Pnma SrHfO3(001) on Pnma LaYO3(100)
functional: r²SCAN+rVV10 with HSE06 band edges
band offset VBM(film) − VBM(substrate): -0.287 eV
band offset CBM(film) − CBM(substrate): -0.900 eV

P63/mmc Zr(0001) on P63/mmc MnSb(10-10), fit 2
functional: r²SCAN+rVV10
separation work: 2.68 J/m^2
minimum distance across the interface d_min: 2.81 Å
contact potential across the interface: -0.284 eV

In0.125Al0.75Ga0.125N/GaN heterojunction on GaN(0001)
functional: HSE06 + spin-orbit coupling
remark: this method failed a lab check: barrier for holes
band offset VBM(first layer) − VBM(second layer): -0.368 eV

Mo2Ni3P (P63/mmc, #194), partner: Zn(0001)
functional: a learned potential, on a structure that it relaxed and DFT didn't
interfacial work of adhesion to (0001)-oriented zinc, with both relaxation and energies from an ML potential rather than DFT: 3.27 J/m^2

YMg2N2 (P-3m1, #164)
functional: vdW-DF-cx
atomic volume: 13.1 Å3/atom

cubic KMnF3 (110)/monoclinic As2Se3 (010) heterojunction
functional: r²SCAN+rVV10 with HSE06 band edges
band offset VBM(film) − VBM(substrate): -0.547 eV
band offset CBM(film) − CBM(substrate): 2.56 eV

bcc Mo (110)/zircon-type ZrSiO4 (110)
functional: r²SCAN+rVV10 with HSE06 band edges
remark: this method failed a lab check: a barrier's change between two metals on one substrate
n-type Schottky barrier: 1.82 eV
p-type Schottky barrier: 4.67 eV

Fm-3m NaCl(110) on P42/mnm ZnF2(100)
functional: r²SCAN+rVV10 with HSE06 band edges
band offset VBM(film) − VBM(substrate): 1.18 eV
band offset CBM(film) − CBM(substrate): 1.71 eV

cubic BaS (100)/chalcopyrite-type CuPN2 (101) heterojunction
functional: r²SCAN+rVV10 with HSE06 band edges
band offset VBM(film) − VBM(substrate): 0.381 eV
band offset CBM(film) − CBM(substrate): 0.158 eV

2L-TaSe2Cl2
functional: r²SCAN+rVV10
k_n: 43.6 GPa/nm
interlayer shear force constant per unit area: 12.2 GPa/nm
z_min(upper-layer nuclei) − z_max(lower-layer nuclei): 2.23 Å

orthorhombic MgSiN2 (100) grown on hexagonal GaN (10-10)
functional: r²SCAN+rVV10
separation work: 3.99 J/m^2
minimum distance across the interface d_min: 1.79 Å
dipole-induced potential shift at the interface: -0.819 eV

trigonal SiO2 (10-10)/trigonal SrSb2O6 (10-11) heterojunction
functional: r²SCAN+rVV10 with HSE06 band edges
band offset VBM(film) − VBM(substrate): -0.147 eV
band offset CBM(film) − CBM(substrate): 2.86 eV

rhombohedral PdCoO2 (0001) grown on orthorhombic AlGaN2 (100) [wurtzite (11-20)]
functional: r²SCAN+rVV10
minimum distance across the interface d_min: 2.07 Å
dipole-induced potential shift at the interface: -0.500 eV

WC (tungsten carbide) (R3m, #160), partner: Ni(001), face: (0 0 1)
functional: DFT-r2SCAN
W_adh with Ni(001) (DFT, r²SCAN): 5.12 J/m^2
r2SCAN wetting ratio with Ni(001): 1.00

spinel Mg2GeO4 (110)/cubic SiGe (110) heterojunction
functional: r²SCAN+rVV10 with HSE06 band edges
band offset VBM(film) − VBM(substrate): -3.42 eV
band offset CBM(film) − CBM(substrate): 0.822 eV

tetragonal BaCu2O2 (100) grown on tetragonal SrCu2O2 (100)
functional: r²SCAN+rVV10
separation work: 1.70 J/m^2
minimum distance across the interface d_min: 1.83 Å
dipole-induced potential shift at the interface: -0.724 eV